Simulation summary

[r²SCAN+rVV10] SiH4 adsorbed on fluorinated hexagonal La2O3(0001), with 15.0 F per nm², molecular adsorption, coverage 0.83 nm⁻² (remark: one of several forms of this termination; the surface is metastable, as it has a lower form): shortest bond from adsorbate H to surface La = 2.76 Å, largest change in Si-H bond length on adsorption = 0.007 Å